DFT results

crystal; symmetry; case; method; remark; result
CH3CH(CH3)O(a) → CH3C(CH3)O(a) + H(a) on the Mo(110) facet; -; -; RPBE//rev-vdW-DF2; not checked against measurements; reaction energy at infinite separation of the adsorbed species 0.21 eV
isolated neutral Sc–Se atom pair; -; lowest-energy electronic solution found; scalar-relativistic r2SCAN; -; "energy difference ΔE between the second-lowest and lowest electronic configurations found at a separation of 1.1 Å 0.99 eV; energy difference ΔE between the second-lowest and lowest electronic configurations found at a separation of 1.2 Å 0.19 eV; energy difference ΔE between the second-lowest and lowest electronic configurations found at a separation of 1.3 Å 0.60 eV; energy difference ΔE between the second-lowest and lowest electronic configurations found at a separation of 1.4 Å 0.05 eV"
SiO2 on Si3N4 (model 2); -; model's 44 Si atoms bonded to four N in the amorphous Si3N4 in a stack; PBEsol on HSE06 geometries; "atoms' shifts narrowly missed their lab check; one small model of the interface; the frozen core made Si's shifts 12% too large in test molecules"; "mean initial-state Si 2p BE shift vs. the mean line inside the a-Si3N4 -0.02 eV; lowest initial-state contribution to the silicon 2p chemical shift from the mean peak position inside the amorphous Si3N4 -0.62 eV; highest initial-state Si 2p binding energy shift with respect to the average inside the a-Si3N4 0.51 eV"
Ru(EtCp)2 adsorbed on Co(0001), with a full layer of H in fcc hollows; -; adsorbed as the whole molecule, 1.19 per square nanometre; r2SCAN+rVV10; a dense layer's value rather than a lone molecule's; "net atoms-in-molecules (Bader) charge on the adsorbate 0.03 e; change in work function on adsorption (ΔΦ) -0.43 eV; unsigned net spin moment of the adsorbate by Hirshfeld population analysis 0.01 μ_B"
fluorite CaF2; -; S_F; HSE; -; "nearest-neighbour S–F distance, charge state +5 1.61 angstrom; off-center displacement of S (charge state +5) 1.89 angstrom; nearest-neighbour S–F distance, charge state +3 1.81 angstrom; off-center displacement of S (charge state +3) 1.80 angstrom; nearest-neighbour S–F distance, charge state +1 1.89 angstrom; off-center displacement of S (charge state +1) 0.04 angstrom"
clean Ru(0001); -; "reaction [C5HF6O2]* + HfCp(NMe2)3 → NMe2* + [C5HF6O2]Hf(C5H5)(NMe2)2* (HfCp(NMe2)3 = (cyclopentadienyl)tris(dimethylamido)hafnium) at a full inhibitor layer of hexafluoroacetylacetone (enol) (bound by Hhfac → C5HO2F6* + ½ H2; 2.5 per nm²), 1.57 nm² of surface per supercell"; rev-vdW-DF2//r2SCAN+rVV10; "not checked against measurements; from a constrained structure, not a true saddle"; "transition-state energy relative to the separated reactants 3.49 eV; activation barrier relative to the adsorbed state 4.19 eV"
hydroxylated m-HfO2(-111) with terminal and bridging OH coverages of 2.3 and 2.3 nm⁻²; -; "B atom (in B2H6; bonded to 4 H) of reacted B2H6 (rearranged), θ = 0.76 nm⁻²"; r2SCAN ΔSCF on r2SCAN+rVV10 geometries; "not checked against measurements; other products may be lower"; "B 1s core-level shift with respect to B bound to 4 H and another B in gaseous B2H6 -2.98 eV; initial-state contribution to the B 1s core-level shift relative to B bonded to 4 H and B in gas-phase B2H6 -1.02 eV; relaxation contribution to the B 1s chemical shift, referenced to boron bonded to 4 H and one B in the free B2H6 molecule -1.96 eV"
cubic Rh; Fm-3m, No. 225; free-standing 0.88 nm thick (111) film, 4-monolayer film, J ∥ [1-21], 300 K; PBEsol + non-self-consistent spin-orbit coupling on rescaled r2SCAN geometries; not checked against measurements; "ballistic conductance divided by width (Gb/W) 20.6 G₀/nm; conductance per unit cross-section in the ballistic limit 1.83 ×10¹⁵ S/m²; (G_bal/A)/(G_bal/A)_bulk 0.804; fraction of bulk conductivity at the same constant scattering time 0.671"
clean W(110); -; ordered monolayer of the thiol C12H10S (R-SH → RS* + ½ H2, R = biphenyl-4-yl); optB88-vdW on rev-vdW-DF2 geometries; "not checked against measurements; a small difference, which magnifies errors"; "reaction energy per additional molecule as coverage goes from 3.54 to 4.04 nm⁻² (negative if favourable) -2.4 eV; reaction energy per additional molecule as coverage goes from 4.04 to 4.72 nm⁻² (negative if favourable) -3.6 eV"
gaseous FeOBr⁺; -; quintet, cation of: bromooxoiron; B2GP-PLYP-D3(BJ)//ωB97X-D3(BJ); "the triplet is spin-contaminated, so the true gap may differ much; spin-contaminated"; electronic energy of the triplet state with respect to the quintet state 0.46 eV
gas-phase reaction GeCl2(NH2Me) → GeCl2 + MeNH2; -; -; r2SCAN-D4//PBE0-D3(BJ); not checked against measurements; bond dissociation enthalpy, ΔH_298 107.7 kJ/mol
cubic Cd1 Te1; F-43m, No. 216; stretched along [100], otherwise unconstrained; r²SCAN; -; transverse strain perpendicular to the loading direction and to [010] at 30% tensile strain -8.7 %
free-standing (100) film of 7 cation layers cut from body-centred tetragonal (P42/mnm) GaN; -; indices defined for lattice constants 5.5, 5.5, 3.2 Å, nothing adsorbed; r2SCAN+rVV10; not checked against measurements; "CN_eff (cation layer 1 from the surface, two-face average) 3.4; CN_eff (cation layer 2 from the surface, two-face average) 3.9; CN_eff (cation layer 3 from the surface, two-face average) 4.0; CN_eff (cation layer 4 from the surface, two-face average) 4.0"
O at the asymmetric 31° grain boundary (-5 -3 4)/(-3 2 1) in θ-CuAl2; -; putative ground state, 3.63 solutes/nm²; r²SCAN; the solute changed the boundary's structure; "closest O-Al approach 1.77 angstrom; mean Voronoi volume of the oxygen solutes 12.1 Å^3"
isolated neutral P–Ge atom pair; -; classical trajectories on the repulsive branch of the lowest potential curve found, at the stated c.m. energy; scalar-relativistic r2SCAN; not checked against measurements; "momentum-transfer cross section at 100 eV 3.25 Å²; momentum-transfer cross section at 300 eV 1.89 Å²; momentum-transfer cross section at 1000 eV 0.975 Å²; momentum-transfer cross section at 3000 eV 0.456 Å²"
c-In2O3; -; Mg_In–V_O, charge +2, spin 1/2, on the In site with 6 O at a mean 2.19 Å, about C1 symmetry, nucleus: In with 6 O at 2.11 to 2.27 Å, 2.27 Å from the atom with the most spin; HSE; the isotropic part lacks core polarization; "smallest-magnitude principal component of the indium-115 hyperfine interaction -59.2 MHz; ¹¹⁵In A-tensor principal component (middle in magnitude) -60.3 MHz; principal ¹¹⁵In hyperfine coupling constant of largest magnitude -65.3 MHz"